Simulation summary

At the optB88-vdW//r2SCAN+rVV10 level, tricarbonyl(cycloheptatriene)molybdenum adsorbed on a full inhibitor layer of acetylacetone (enol) (bound by Hacac + NH2* → C5H7O2* + NH3; 3.4 per nm²) on amorphous Si3N4 surface with 4.3 NH2 nm⁻² and 4.3 NH nm⁻² (1.16 nm² cell) (remark: not checked against measurements; one patch of a glass that a learned potential made; the slab has a lower form) shows a molecular adsorption energy (negative if bound) of -0.81 eV.
According to rev-vdW-DF2//r2SCAN+rVV10, tricarbonyl(trimethylenemethane)ruthenium adsorbed on a full inhibitor layer of pivalic acid (bound by tBuCOOH → C5H9O2* + ½ H2; 3.9 per nm²), less one molecule per cell, on TiN (100), bare (1.78 nm² cell) (remark: not checked against measurements) has a molecular adsorption energy (negative if bound) of -0.32 eV.
At the rev-vdW-DF2//r2SCAN+rVV10 level, isopropoxodimethylaluminium adsorbed on a full inhibitor layer of (dimethylamino)trimethylsilane (bound by SiMe3(NMe2) + H* → SiC3H9* + C2H7N; 2.7 per nm²) on amorphous Al2O3 with 7.2 OH per nm² (1.11 nm² cell) (remark: not checked against measurements; one patch of a glass that a learned potential made; the slab has a lower form) shows a molecular adsorption energy (negative if bound) of -1.03 eV.
According to rev-vdW-DF2//r2SCAN+rVV10, tricarbonyl(trimethylenemethane)ruthenium adsorbed on a full inhibitor layer of butanal (bound by butanal → C4H7O* + ½ H2; 3.8 per nm²), less one molecule per cell, on Ru(0001) (clean surface) (1.57 nm² cell) (remark: not checked against measurements) has a molecular adsorption energy (negative if bound) of -0.35 eV.
According to rev-vdW-DF2//r2SCAN+rVV10, tricarbonyl(2,3-dimethylbutadiene)ruthenium adsorbed on a full inhibitor layer of butylphosphonic acid (bound by BuPO3H2 + OH* → PC4H10O3* + H2O; 3.4 per nm²), less one molecule per cell, on amorphous SiO2 film surface with an areal OH density of 4.1/nm² (1.45 nm² cell) (remark: not checked against measurements; one patch of a glass that a learned potential made; the slab has a lower form) has a molecular adsorption energy (negative if bound) of -0.73 eV.
At the optB88-vdW//r2SCAN+rVV10 level, bis(cyclopentadienyl)cobalt adsorbed on a full inhibitor layer of acetic acid (bound by AcOH → C2H3O2* + ½ H2; 6.7 per nm²) on Cu(111) (clean surface) (1.48 nm² cell) (remark: not checked against measurements) shows a molecular adsorption energy (negative if bound) of -0.62 eV.
At the rev-vdW-DF2//r2SCAN+rVV10 level, tetrakis(dimethylamido)hafnium adsorbed on a full inhibitor layer of CF3COOH (bound by CF3COOH → C2OF3* + O* + ½ H2; 3.4 per nm²) on W(110) (clean surface) (1.48 nm² cell) (remark: not checked against measurements; the adsorbed precursor is ionized, so this holds only at about one per cell) shows a molecular adsorption energy (negative if bound) of -1.10 eV.
At the HSE06-D3(BJ)//r2SCAN+rVV10 level, tetrakis(tert-butoxo)hafnium adsorbed on a full inhibitor layer of acetylacetone (enol) (bound by Hacac + OH* → C5H7O2* + H2O; 3.3 per nm²), less one molecule per cell, on amorphous HfO2 with 6.7 OH per nm² (1.19 nm² cell) (remark: not checked against measurements; crowded by its periodic images; one patch of a glass that a learned potential made) shows a molecular adsorption energy (negative if bound) of -0.97 eV.
At the rev-vdW-DF2//r2SCAN+rVV10 level, trimethylindium adsorbed on a full inhibitor layer of (dimethylamino)trimethylsilane (bound by SiMe3(NMe2) → SiC5H14N* + ½ H2; 2.0 per nm²) on Mo(110) (clean surface) (1.54 nm² cell) (remark: not checked against measurements) shows a molecular adsorption energy (negative if bound) of -0.36 eV.